[r2SCAN+rVV10] ScVO3 (Pnma), neutral vanadium vacancy (Vac_V), 40-atom cell, from the pure elements (remark: doubtful: it includes the strain energy of another functional's geometry): ΔEf = 3.49 eV
[PET-OMat-S (machine-learned potential)] K7TaAs4 (Pmn2_1), neutral krypton interstitial (Kr_i), 24-atom cell, from the pure elements: ΔEf = 0.78 eV
[r2SCAN] ordered HgS0.25Se0.25Te0.5 (I-42m), neutral mercury vacancy (V_Hg), 32-atom cell, from the pure elements: ΔEf = 1.69 eV
[rev-vdW-DF2] La2IrAgZn (P-1), neutral antisite silver on the iridium sublattice (Ag_Ir), 30-atom cell, from the pure elements (remark: doubtful: it includes the strain energy of another functional's geometry): ΔEf = 0.90 eV